1. ferroelectric RbH2PO4: r²SCANh calculated width of the largest electronic gap close to EF 6.913 eV, calculated E_LUMO − E_HOMO 6.913 eV